Computed values

We ran rev-vdW-DF2 on wurtzite silicon carbide (starting prototype: wurtzite) and found that its E − E(R3m) is -765.4 meV/atom.